Formula & Symmetry & Case & Method & Remark & Result \\
\hline
amorphous Ga-Zn mixed oxide with a molar Ga-to-Zn ratio of 1:1 & - & O atom (bonded to 3 Ga; 2.67 Å from the defect) at an O vacancy holding two H (charge 0; as two H on metals; the missing O was bonded to 2 Ga and 1 Zn; nearest metals Ga at 1.8 Å, Ga at 2.1 Å, Zn at 2.1 Å, Ga at 3.5 Å and Zn at 3.7 Å) & r2SCAN meta-GGA & not checked against measurements; a learned potential made the glass; with the core hole its sign may differ & O 1s binding energy shift in the initial-state approximation, relative to the O mean in the pristine film 0.20 eV; defect-induced initial-state shift in the O 1s binding energy of the same atom 0.15 eV \\
substitutional F at the O site in a-InGaZnO with In:Ga:Zn = 1:1:2 & - & where the host O had one 1.97 Å bond to Zn and three bonds to In of 2.12, 2.17 and 2.30 Å & HSE06 (relaxed in HSE06) & a learned potential made the glass; not checked against measurements; one site in one model & Fermi level, counted upwards from the conduction band minimum, at which the ion takes two electrons and parts into a neutral O vacancy and a distant ion (charge +1) 0.19 eV \\
Sn(CH$_2$)(CH$_3$)$_3$ + HF abstraction channel of the gas-phase F + Sn(CH$_3$)$_4$ reaction & - & - & ωB97X-D3(BJ) & - & ΔS$_{rxn}$ at 298 K and 1 bar 49.5 J/(mol K); change in zero-point energy on reaction -12.0 kJ/mol \\
bare Ge(100) slab with p(2×2) dimer buckling & - & surface Ge atom (bonded to 3 Ge, and to Cl of the adsorbate; 0.6 Å below the adsorbate-free surface's top heavy atom) beside intact adsorbed BCl3, adsorbate coverage of 0.78 per nm² & PBEsol ΔSCF on r2SCAN+rVV10 geometries & its lab check passed, but had no case like this; partly dissociated, with a bond stretched by over 18%; a 3p hole stands in for the 3d one; at best metastable, as a reacted form is lower & Ge 3d5/2 binding energy (referenced to the vacuum level of the adsorbate-free surface, calibrated to one measured line) 34.12 eV; ΔE$_B$(Ge 3d5/2) relative to the substrate line 0.29 eV \\
HfSiO$_4$ & I4$_1$/amd, #141 & phosphorus–fluorine defect pair (P$_\text{Si}$–F$_\text{O}$), charge +1, spin 1/2, about Cs symmetry, nucleus: P with 3 O at 1.54 Å, part of the defect and with the most spin & HSE06 hybrid DFT & this charge is never the stable one & spin density integrated over the atom's Voronoi cell 0.501 electrons; s-orbital spin population in the atom's PAW sphere 0.113 electrons; p-orbital spin population in the atom's PAW sphere 0.226 electrons; d-projected spin magnetization within the atom's PAW sphere 0.049 electrons \\
Al-terminated NiAl(100) slab carrying adsorbed Ni(CH$_3$NC(CH$_3$)NCH$_2$) & - & - & optB88-vdW//rev-vdW-DF2 & the same calculation in rev-vdW-DF2 missed its lab check & E$_{form}$ using solid Ni and CH$_4$, NH$_3$ and H$_2$ gases as references 1.72 eV \\
α-quartz SiO$_2$ & - & hydrogen–hafnium defect pair (H$_\text{i}$–Hf$_\text{Si}$), lowest formation energy configuration for each q & HSE06 hybrid DFT & not checked against measurements & algebraically smallest eigenvalue of P$_{ij}$, the elastic dipole tensor, in the +1 charge state with E$_F$ at the valence-band edge (positive if the crystal expands) -0.9 eV; second-largest principal value of the elastic dipole tensor P$_{ij}$ at q = +1 with the Fermi level at the valence band edge (positive sign for expansion) 4.5 eV; maximum eigenvalue of the elastic dipole tensor P$_{ij}$ for q = +1 and E$_F$ = E$_{VBM}$ (positive = expansive) 8.3 eV \\
CH$_3$CHCH* → CH$_3$CCH* + H* on Al/Cu-terminated η2-CuAl(001) (axes b < c < a) & - & - & RPBE//rev-vdW-DF2 & - & forward activation barrier from the adsorbed reactant 1.12 eV \\
amorphous In-Ga mixed oxide with a molar In-to-Ga ratio of 1:2 & - & O atom (bonded to 4 In at 2.13 to 2.34 Å), pristine, quenched model 6 & LAK on r2SCAN geometries & such values missed their lab check; a learned potential made the glass & C_Q(¹⁷O) -2.91 MHz \\
fully strained Si$_{0.5}$Ge$_{0.5}$ on Si(001) & - & Si vacancy (charge -1; spin moment 1 μB; 3.5 Å into the Si0.5Ge0.5 from the interface; nearest its centre are Si at 2.0 Å, Ge at 2.0 Å and Ge at 2.1 Å) in a stack & PBEsol on HSE06 geometries & atoms' shifts narrowly missed their lab check; one small model of the interface & initial-state Si 2p XPS shift produced by the defect at a single atomic site 2.0 Å from its center 0.33 eV; initial-state Ge 2p XPS shift produced by the defect at a single atomic site 2.0 Å from its center -0.11 eV; initial-state Ge 2p XPS shift produced by the defect at a single atomic site 2.1 Å from its center -0.55 eV; initial-state Si 2p XPS shift produced by the defect at a single atomic site 2.1 Å from its center -0.24 eV; initial-state Si 2p XPS shift produced by the defect at a single atomic site 3.5 Å from its center 0.14 eV; initial-state Ge 2p XPS shift produced by the defect at a single atomic site 3.6 Å from its center -0.07 eV \\
monoclinic HfO2 & P21/c & S on O's site next to interstitial H, charge +3, on the O site with 3 Hf at 2.04 to 2.14 Å, atom: S with 1 O at 1.70 Å and 4 Hf at 2.50 to 3.23 Å, part of the defect & r2SCAN ΔSCF & such values missed their lab check, which had only other elements & S 2p core-level shift with respect to S_O in the 0 charge state 3.51 eV; S 2p BE shift due to initial-state effects, relative to the S-on-O defect at q = 0 3.39 eV; final-state contribution to the S 2p core-level shift relative to S on the O site in charge state 0 0.12 eV \\
single interstitial Bi atom in a-Ru$_{50}$Zr$_{50}$ & - & largest interstitial voids as initial sites, relaxed, arithmetic mean over sites & r2SCAN meta-GGA & a learned potential made the glass & Bader partial charge of bismuth at the transition state of the lowest-activation-energy hop -0.94 e; QTAIM atomic volume of Bi at the saddle point of the hop with the smallest migration barrier 28.6 Å^3; local magnetic moment of Bi at the transition state of the lowest-barrier jump 0 Bohr magnetons; nearest-neighbor distance of Bi at the saddle point of the lowest-barrier hop 2.72 Å \\
rutile GeO$_2$ & - & mercury at the germanium position, charge 0, spin 1, about D2h symmetry, nucleus: O with 2 Ge at 1.84 to 1.87 Å and 1 Hg at 2.08 Å, 2.08 Å from the atom with the most spin, mean of 4 alike & HSE06 hybrid DFT & - & ¹⁷O isotropic hyperfine coupling constant -31.9 MHz; ¹⁷O dipolar hyperfine coupling T (A∥ = a$_{iso}$ + 2T) -20.3 MHz; C$_Q$(¹⁷O) 9.46 MHz; EFG asymmetry parameter η 0.17; spin density integrated over the atom's Voronoi cell 0.229 electrons; s-orbital spin population in the atom's PAW sphere 0.009 electrons \\
Si & Fd-3m, #227 & In dopant replacing Si at the Frank partial bounding an intrinsic stacking fault, Burgers vector 1/3⟨111⟩, line along ⟨110⟩, fault plane (111), core structure: 5/7 ring, with every atom fourfold, one defect per 15.4 Å of line & r2SCAN meta-GGA & - & nearest-neighbour distance of In in the bulk, charge state -1 2.51 Å; Lowdin charge of In, bulk defect in charge state -1 -0.07 e \\
the reaction CHCHCCHCHCHCC* → CHCHCCCHCHCC* + H* on Rh(100) & - & - & harmonic transition-state theory on RPBE//rev-vdW-DF2 & a much lower path may exist & log10(k$_1$/s⁻¹), forward step, T = 200 °C 4.7; log10(k$_1$/s⁻¹), forward step, T = 300 °C 6.3; log10(k$_1$/s⁻¹), forward step, T = 400 °C 7.5; log10 of the reverse rate constant in s⁻¹ at 300 °C, per site at unit coverages 5.2 \\
sinoite (Si$_2$N$_2$O) & - & oxygen–nitrogen defect pair (O$_\text{N}$–N$_\text{O}$), charge +1, spin 1/2, about C1 symmetry, nucleus: N with 3 Si at 1.69 to 1.74 Å, 2.78 Å from the atom with the most spin & DD-PBE0 on HSE06 geometries & - & ¹⁴N isotropic hyperfine coupling constant 1.39 MHz; ¹⁴N anisotropic hyperfine constant b (A∥ = a + 2b) 1.73 MHz; e²Qq/h (¹⁴N) -2.12 MHz; spin density integrated over the atom's Voronoi cell 0.026 electrons \\
sixth transition state in the aqueous cleavage of the Si-N bond of SiF3-N(SiH3)2 (a cluster model of silicon nitride) by H2O2 (keeping its O-O bond) & - & 3 further explicit waters, etchant at 1 mol/L, associative path; at this point: Si-N breaks and H transfer & B3LYP-D4/C-PCM & - & Si–N distance to the leaving group 2.685 Å; magnitude of the imaginary wavenumber 72 cm-1 \\
reaction 5 TaI5(g) + 3 N2H4(g) → Ta5N6(s) + 6 H2(g) + 25/2 I2(g) & - & - & RPBE//rev-vdW-DF2 & this method missed its lab check, putting depositions too far uphill & electronic contribution to the reaction energy 5.25 eV; Gibbs free energy change at 200 °C for gaseous reactants and products each at 1 bar -1.96 eV; Gibbs free energy change at 300 °C for gaseous reactants and products each at 1 bar -3.10 eV; Gibbs free energy change at 400 °C for gaseous reactants and products each at 1 bar -4.24 eV \\
TaN & P-6m2, #187 & palladium at the nitrogen position, Δμ$_i$ ≤ 0 and vacancy E$_f$ ≥ 0 as the only bounds on the rich limits, no limits from other compounds & optB86b-vdW on r2SCAN geometries & not checked against measurements & solution energy of Pd under Ta-rich conditions, relative to bulk Pd 7.30 eV; solution energy of Pd under N-rich conditions, relative to bulk Pd 9.97 eV \\
amorphous Ga-Zn mixed oxide with a molar Ga-to-Zn ratio of 2:1 & - & Zn atom (bonded to 4 O; 3.89 Å from the defect) at interstitial H (charge -1; as H on metal; nearest metals Ga at 1.5 Å, Zn at 2.4 Å, Ga at 2.5 Å, Ga at 2.9 Å and Ga at 3.3 Å) & r2SCAN meta-GGA & not checked against measurements; a learned potential made the glass; usually not the lowest form at this charge; without the cell's charged background, about 0.2 eV higher per unit of positive charge; with the core hole its sign may differ & Zn 1s binding energy shift in the initial-state approximation, relative to the Zn mean in the pristine film 0.11 eV; defect-induced initial-state shift in the Zn 1s binding energy of the same atom 0.15 eV \\
alpha-Al$_2$O$_3$ & - & hydrogen–calcium defect pair (H$_\text{i}$–Ca$_\text{Al}$), charge +1, spin 1/2, about C1 symmetry, nucleus: Al with 6 O at 1.85 to 1.98 Å, 1.87 Å from the atom with the most spin & r2SCAN on HSE06 geometries & - & ²⁷Al quadrupolar coupling constant -1.45 MHz; spin density integrated over the atom's Voronoi cell -0.005 electrons \\
beta-Ga2O3 & C2/m & Be on Ga's site next to S on O's site, in its lowest form at each charge & r2SCAN meta-GGA & not checked against measurements & algebraically smallest eigenvalue of P$_{ij}$, the elastic dipole tensor, in the -1 charge state with E$_F$ at the valence-band edge (positive if the crystal expands) 0.9 eV; second-largest principal value of the elastic dipole tensor P$_{ij}$ at q = -1 with the Fermi level at the valence band edge (positive sign for expansion) 1.1 eV; maximum eigenvalue of the elastic dipole tensor P$_{ij}$ for q = -1 and E$_F$ = E$_{VBM}$ (positive = expansive) 10.9 eV \\
c-In$_2$O$_3$ & - & technetium at the indium position, charge +2, spin 1, on the In site with 6 O at a mean 2.19 Å, about C2 symmetry, nucleus: O with 1 Tc at 1.92 Å and 3 In at 2.31 to 2.36 Å, 1.92 Å from the atom with the most spin, mean of 2 alike & r2SCAN on HSE06 geometries & in a test radical the isotropic part was over 25% off the all-electron value & ¹⁷O isotropic hyperfine coupling constant -7.54 MHz; ¹⁷O dipolar hyperfine coupling T (A∥ = a$_{iso}$ + 2T) 3.72 MHz \\
amorphous In-Zn oxide (In:Zn = 1:3) & - & O atom (bonded to 1 In and 3 Zn; 3.56 Å from the defect) at an O vacancy (charge +2; the missing O was bonded to 4 Zn; nearest metals Zn at 2.2 Å, Zn at 2.4 Å, Zn at 2.5 Å, Zn at 2.8 Å and Zn at 3.5 Å) & r2SCAN meta-GGA & such values missed their lab check; a learned potential made the glass & C_Q(¹⁷O) -1.45 MHz; EFG asymmetry parameter η 0.87 \\
magnesium-doped 3C-SiC (F-43m) with [Mg_Si] = 7.6×10²⁰ cm⁻³ (1.56% of that sublattice) & - & neutral dopants in a periodic supercell, undoped r2SCAN lattice parameters, without SOC & TASK on r2SCAN geometries & not checked against measurements & total spin moment per impurity 2 Bohr magnetons; local magnetic moment of Mg 0.05 Bohr magnetons; spin moment on the atoms adjacent to Mg 0.72 Bohr magnetons \\
ZB GaN containing 16.7% calcium and 16.7% tin (cation basis) & - & zero stress, one Ga$_{32}$Ca$_8$Sn$_8$N$_{48}$ special quasirandom structure (SQS) & HSE06 on r2SCAN+rVV10 geometries & this method missed its lab check & calculated electronic band gap (counting any defect levels) 1.7 eV \\
amorphous oxide with a metal composition of In:Ga:Zn = 3:2:1 & - & metal with a share of the trapped electrons at an O vacancy holding one H (charge -1; with two electrons trapped on metals) & LAK on r2SCAN geometries & such values missed their lab check, which had only other elements; a learned potential made the glass; most sites may ionize in a larger cell; some sites include a lasting rearrangement of the glass; most sites are probably less stable than at charge +1 & ¹¹⁵In C_Q magnitude (mean of 39 In sites) 257 MHz; ¹¹⁵In quadrupole coupling e²qQ/h (C_Q), smallest magnitude among 39 sites occupied by In 125 MHz; ¹¹⁵In nuclear quadrupole coupling constant C_Q (absolute value, maximum over 39 indium sites) 429 MHz; 1σ scatter of absolute ¹¹⁵In C_Q values over 39 sites occupied by In 83 MHz; mean absolute nuclear quadrupole coupling constant C_Q of indium-115 across the 10 sites with 3 bonded oxygen neighbours 327 MHz; mean absolute nuclear quadrupole coupling constant C_Q of indium-115 across the 14 sites with 4 bonded oxygen neighbours 257 MHz \\
NbSi$_2$ & P6$_2$22, #180 & indium at the niobium position & r2SCAN meta-GGA & - & Bader charge on In 0.53 e; In magnetic moment 0 Bohr magnetons; Ω$_{rel}$ 7.5 Å^3; nearest In–Si separation 2.72 Å; nearest In–Nb separation 3.23 Å \\
monoclinic ZrO$_2$ & P2$_1$/c, #14 & chromium at the zirconium position, charge +1, spin 1/2, about C1 symmetry, nucleus: Zr with 7 O at 2.06 to 2.31 Å, 3.33 Å from the atom with the most spin & DD-PBE0 on HSE06 geometries & hardly checked against measurements for such a metal; the isotropic part is numerically unsure by about 3 MHz; the isotropic part lacks core polarization & isotropic ⁹¹Zr HFCC -9.60 MHz \\
CH$_3$CH$_2$OH* dissociation to CH$_2$CH$_2$OH* + H* on (CH$_3$)$_3$CN/Mo(110) with 2.9 (CH$_3$)$_3$CN species/nm² & - & surface cell area 1.75 nm² & harmonic transition-state theory on rev-vdW-DF2 & this method missed its lab check on clean surfaces' barriers & log10(k$_1$/s⁻¹), forward step, T = 200 °C 2.5; log10(k$_1$/s⁻¹), forward step, T = 300 °C 4.2; log10(k$_1$/s⁻¹), forward step, T = 400 °C 5.3; log10 of the reverse rate constant in s⁻¹ at 300 °C, per site at unit coverages 1.9; log10 of the probability of reaction per impinging gas molecule at 300 °C, provided the layer does not block it -7.5 \\
zinc blende GaAs & - & vacancy–tin defect pair (V$_\text{Ga}$–Sn$_\text{Ga}$), lowest formation energy configuration for each q & DD-r2SCAN & - & defect relaxation volume for q = 0 -1.6 Å^3; minimum dE_f/dε over defect orientations for biaxial tensile strain in the (001) plane, charge state 0 -18 meV/%; largest (most positive or least negative) strain derivative of the formation energy among defect orientations, (001) biaxial tension, q = 0 32 meV/%; strain sensitivity of the defect formation energy under [110] uniaxial tensile stress, signed minimum over orientations (q = 0) -32 meV/%; dE_f/dε for uniaxial stress ∥ [110] (ε > 0 in tension, q = 0, max. over orientations) 27 meV/% \\
the gas-phase dissociation TiCl3(Me-amd) → TiCl3 + Me-amd & - & Me-amd: N,N'-dimethylacetamidinato & r2SCAN-D4//ωB97X-D3(BJ) & not checked against measurements & bond dissociation energy at 0 K 3.63 eV \\